DFT results

Compound, Case, Theory, Remark, Bond length d(Cl-W) [Å], Height above the topmost non-hydrogen atom of the adsorbate-free surface [Å]
amorphous SiO₂ with a surface OH density of 4.1 nm⁻², "Cl atom (in a molecule with no bond to the surface; bonded to W; one of 6 alike) of intact adsorbed WCl6, areal coverage of 0.69 per square nanometer", r2SCAN+rVV10, "one small patch, and a learned potential made the glass; the surface is metastable, as it has a lower form", 2.29, 0.6